{"formula": "Si(100)-(2×1):H, one H per surface dimer atom", "case": "reaction Si-H* + HfCl4 → Si-Cl* + HfHCl3 (ligand's swap with surface hydrogen), slab model with a 1.18 nm² lateral cell", "xc": "transition-state theory on HSE06-D3(BJ)//r²SCAN+rVV10", "remark": "not checked against measurements; the products lie above the transition state", "log10 of the reaction rate per free site in s⁻¹ from the gas at 1 Torr and 100 °C": -6.2, "log10 of the reaction rate per free site in s⁻¹ from the gas at 1 Torr and 200 °C": -4.8, "log10 of the reaction rate per free site in s⁻¹ from the gas at 1 Torr and 300 °C": -3.8, "log10 of the reaction rate per free site in s⁻¹ from the gas at 1 Torr and 400 °C": -3.1, "log10 of the rate constant in s⁻¹ from the adsorbed state at 100 °C": -2.7, "log10 of the rate constant in s⁻¹ from the adsorbed state at 200 °C": 0.4}
{"formula": "α-quartz SiO2(0001) with 9.7 geminal silanols per nm²", "case": "etch step (*O)2SiCl2 + Cl2(g) → (*O)SiCl3 + *OCl (Cl2 breaking the Si-O back bond), 1.44 nm² cell", "xc": "transition-state theory on HSE06-D3(BJ)//r²SCAN+rVV10 with a CCSD(T) cluster correction", "remark": "r2SCAN+rVV10 missed its lab check on barriers; a lower path may exist", "log10 of the reaction rate per free site in s⁻¹ from the gas phase at 1 Torr and 25 °C": -50.0, "log10 of the reaction rate per free site in s⁻¹ from the gas phase at 1 Torr and 250 °C": -27.8, "log10 of the reaction rate per free site in s⁻¹ from the gas phase at 1 Torr and 600 °C": -15.8, "log10 of the rate constant in s⁻¹ for reaction from the adsorbed state at 25 °C": -43.8, "log10 of the rate constant in s⁻¹ for reaction from the adsorbed state at 250 °C": -20.2}
{"formula": "Cl-terminated Ge(111)", "case": "reaction SiCl2(g) + Cl* → SiCl3* (insertion in a surface bond) at a surface Ge atom, slab model with a 1.25 nm² lateral cell", "xc": "transition-state theory on r²SCAN+rVV10", "remark": "not checked against measurements", "log10 of the reaction rate per free site in s⁻¹ from the gas at 1 Torr and 300 °C": -1.3, "log10 of the reaction rate per free site in s⁻¹ from the gas at 1 Torr and 400 °C": -1.0, "log10 of the reaction rate per free site in s⁻¹ from the gas at 1 Torr and 500 °C": -0.7, "log10 of the rate constant in s⁻¹ from the adsorbed state at 300 °C": 7.3, "log10 of the rate constant in s⁻¹ from the adsorbed state at 400 °C": 7.9, "log10 of the rate constant in s⁻¹ from the adsorbed state at 500 °C": 8.3}
{"formula": "bare amorphous InGaZnO4", "case": "etch step CH3F(g) → CH3 (on 1 O) + F (on 1 In and 1 Zn) (CH3F breaking its C-F bond), 1.16 nm² cell", "xc": "transition-state theory on r²SCAN+rVV10", "remark": "not checked against measurements; one patch of a glass that a learned potential made", "log10 of the reaction rate per free site (s⁻¹) from the gas at 1 Torr and 250 °C": -6.8, "log10 of the reaction rate per free site (s⁻¹) from the gas at 1 Torr and 600 °C": -3.1, "log10 of the rate constant (s⁻¹) from the adsorbed state at 25 °C": -15.9, "log10 of the rate constant (s⁻¹) from the adsorbed state at 250 °C": -4.0, "log10 of the rate constant (s⁻¹) from the adsorbed state at 600 °C": 2.4}
{"formula": "hydroxylated monoclinic HfO2(-111), with 2.3 terminal OH and 2.3 bridging OH per nm²", "case": "reaction Mo(CO)6 → Mo(CO)5* + CO (neutral ligand's displacement), 1.31 nm² cell", "xc": "transition-state theory on ωB97M-V//r²SCAN+rVV10", "remark": "not checked against measurements; the barrier may be largely the molecule's release from another site", "log10 of the reaction rate per free site in s⁻¹ from the gas at 1 Torr and 100 °C": -4.4, "log10 of the reaction rate per free site in s⁻¹ from the gas at 1 Torr and 200 °C": -3.4, "log10 of the reaction rate per free site in s⁻¹ from the gas at 1 Torr and 300 °C": -2.7, "log10 of the reaction rate per free site in s⁻¹ from the gas at 1 Torr and 400 °C": -2.2}
{"formula": "clean Si(001) 2×1", "case": "reaction SiHCl3(g) → SiCl3* + H* (dissociative adsorption) at neighbouring atoms of two dimers in one row (bare Ge and bare Ge), slab model with a 2.36 nm² lateral cell", "xc": "transition-state theory on r²SCAN+rVV10", "remark": "this method missed its lab check on barriers; a state with two lone dangling bonds may have a lower, spin-polarized form", "log10 of the reaction rate per free site in s⁻¹ from the gas at 1 Torr and 400 °C": 0.7, "log10 of the reaction rate per free site in s⁻¹ from the gas at 1 Torr and 600 °C": 0.9, "log10 of the reaction rate per free site in s⁻¹ from the gas at 1 Torr and 800 °C": 1.0, "log10 of the reaction rate per free site in s⁻¹ from the gas at 1 Torr and 1000 °C": 1.2, "log10 of the rate constant in s⁻¹ from the adsorbed state at 400 °C": 8.9, "log10 of the rate constant in s⁻¹ from the adsorbed state at 600 °C": 9.5}
{"formula": "4H-SiC(000-1) with all other sites capped by H", "case": "reaction SiCl3CH3(g) → SiCl2CH3* + Cl* (dissociative adsorption) at two neighbouring top atoms (bare C and bare C), slab model with a 0.98 nm² lateral cell", "xc": "transition-state theory on r²SCAN+rVV10", "remark": "this method missed its lab check on barriers; a spin crossing wasn't calculated", "log10 of the reaction rate per free site in s⁻¹ from the gas at 1 Torr and 1100 °C": -1.6, "log10 of the reaction rate per free site in s⁻¹ from the gas at 1 Torr and 1350 °C": -1.0, "log10 of the reaction rate per free site in s⁻¹ from the gas at 1 Torr and 1600 °C": -0.6, "log10 of the rate constant in s⁻¹ from the adsorbed state at 1100 °C": 7.8, "log10 of the rate constant in s⁻¹ from the adsorbed state at 1350 °C": 8.5}
{"formula": "β-Si₃N₄(0001) with OH and NH coverages of 6.0 and 6.0 nm⁻²", "case": "etch step (*N)2(*NH)Si(OH) + HCl(g) → (*N)2(*NH)SiCl + H2O(g) (HCl replacing OH), simulation box with 1.50 nm² in-plane area", "xc": "transition-state theory on HSE06-D3(BJ)//r²SCAN+rVV10", "remark": "r2SCAN+rVV10 missed its lab check on barriers; a lower path may exist; the surface is metastable, as it has a lower form", "log10 of the reaction rate per free site in s⁻¹ from the gas phase at 1 Torr and 25 °C": -25.3, "log10 of the reaction rate per free site in s⁻¹ from the gas phase at 1 Torr and 250 °C": -13.4, "log10 of the reaction rate per free site in s⁻¹ from the gas phase at 1 Torr and 600 °C": -7.0, "log10 of the rate constant in s⁻¹ for reaction from the adsorbed state at 25 °C": -20.8, "log10 of the rate constant in s⁻¹ for reaction from the adsorbed state at 250 °C": -6.6, "log10 of the rate constant in s⁻¹ for reaction from the adsorbed state at 600 °C": 1.0}
{"formula": "bare monoclinic ZrO2(-111)", "case": "etch step *Zr + *OH + HCl(g) → *Zr-Cl + H2O(g) (HCl turning OH into H2O; once the site has reacted with 1 HCl), 1.33 nm² cell", "xc": "transition-state theory on RPBE//r²SCAN+rVV10", "remark": "not checked against measurements; the products lie above the transition state", "log10 of the reaction rate per free site (s⁻¹) from the gas at 1 Torr and 600 °C": 2.2}
{"formula": "clean Ir(111)", "case": "reaction H2O → OH* + H* (dissociative adsorption), slab model with a 1.02 nm² lateral cell", "xc": "transition-state theory on rev-vdW-DF2//r²SCAN+rVV10", "remark": "r2SCAN+rVV10 missed its lab check on barriers", "log10 of the reaction rate per free site in s⁻¹ from the gas at 1 Torr and 100 °C": -1.1, "log10 of the reaction rate per free site in s⁻¹ from the gas at 1 Torr and 200 °C": -0.4, "log10 of the reaction rate per free site in s⁻¹ from the gas at 1 Torr and 300 °C": 0.1, "log10 of the reaction rate per free site in s⁻¹ from the gas at 1 Torr and 400 °C": 0.5, "log10 of the rate constant in s⁻¹ from the adsorbed state at 100 °C": 3.2, "log10 of the rate constant in s⁻¹ from the adsorbed state at 200 °C": 5.1}
{"formula": "Ge₀.₈₇₅Sn₀.₁₂₅(001) 2×1 surface with spectator H adatoms away from the reaction site, its in-plane lattice fixed to that of Ge (−1.9% strain)", "case": "reaction Ge2H6(g) → GeH3* + GeH3* (dissociative adsorption) at the two atoms of one dimer (bare Ge and bare Ge), slab model with a 2.56 nm² lateral cell", "xc": "transition-state theory on rev-vdW-DF2//r²SCAN+rVV10", "remark": "r2SCAN+rVV10 missed its lab check on barriers; one random arrangement of the alloy", "log10 of the reaction rate per free site in s⁻¹ from the gas at 1 Torr and 300 °C": -0.6, "log10 of the reaction rate per free site in s⁻¹ from the gas at 1 Torr and 400 °C": -0.4, "log10 of the reaction rate per free site in s⁻¹ from the gas at 1 Torr and 500 °C": -0.1, "log10 of the rate constant in s⁻¹ from the adsorbed state at 300 °C": 6.7, "log10 of the rate constant in s⁻¹ from the adsorbed state at 400 °C": 7.5, "log10 of the rate constant in s⁻¹ from the adsorbed state at 500 °C": 8.1}